Calculated properties

Q: What does r2SCAN meta-GGA give for PtCu<sub>2</sub>Al<sub>4</sub> in Cmmm, No. 65?
A: The density of states within about 0.2 eV of the Fermi energy is 0.175 states/eV per atom.

Q: What does HSE03 give for Ba<sub>3</sub>Ca in I4/mmm, No. 139 (fixed Ba<sub>3</sub>Sr cell)?
A: The density of states within about 0.2 eV of the Fermi energy is 1.513 states/eV per atom and the Fermi-surface average of v<sub>F</sub> is 2.017 10⁵ m/s.